{"compound": "Hf2PdH2 (hafnium palladium hydride)", "space_group": "I4/mmm", "system": "(101) slab, film 12.2 angstroms in thickness", "method": "HSE06 hybrid DFT", "remark": "doubtful: it includes the strain energy of another functional's geometry", "surface energy [J/m^2]": 1.91}